Computed values

Compound & System & Functional & Remark & Result \\
\hline
amorphous In-Zn oxide (In:Zn = 1:2) & Zn atom (bonded to 4 O; 3.46 Å from the defect) at interstitial H (charge -1; as a hydroxyl; nearest metals Zn at 2.2 Å, Zn at 2.5 Å, Zn at 2.6 Å, In at 2.8 Å and In at 2.9 Å) & LAK on r2SCAN geometries & such values missed their lab check; a learned potential made the glass; it may ionize in a larger cell; metals trap two of the electrons, and in HSE06 such forms are almost never as stable as charge +1 & C_Q(⁶⁷Zn) -27.4 MHz \\
gallium zinc oxide (amorphous, 1 Ga per 2 Zn) & Zn atom (bonded to 4 O at 1.86 to 2.04 Å), quenched sample no. 6, free of defects & r²SCAN & such values missed their lab check; a learned potential made the glass & C_Q(⁶⁷Zn) -23.7 MHz; η (EFG) 0.89 \\
gallium zinc oxide (amorphous, 1 Ga per 5 Zn) & Zn atom (bonded to 4 O; 3.48 Å from the defect) at interstitial H (charge +1; as a hydroxyl; nearest metals Ga at 2.4 Å, Zn at 2.4 Å, Zn at 2.5 Å, Ga at 2.6 Å and Zn at 2.7 Å) & HSE06 on r2SCAN geometries & such values missed their lab check; a learned potential made the glass; the sign means little, as η is near 1 & C_Q(⁶⁷Zn) 18.8 MHz \\
amorphous Ga-Zn oxide (Ga:Zn = 1:1) & Zn atom (bonded to 3 O and 1 H; to 4 O without the defect; 1.66 Å from the defect) at an O vacancy with one H 4.0 Å away (charge -1; as H on metal; the missing O was bonded to 2 Ga and 2 Zn; the metals nearest to the vacant site are Ga at 1.3 Å, Zn at 1.8 Å, Zn at 2.1 Å, Zn at 3.2 Å and Zn at 3.4 Å) & r²SCAN & such values missed their lab check; a learned potential made the glass; metals trap two of the electrons & C_Q(⁶⁷Zn) 25.0 MHz; η (EFG) 0.69 \\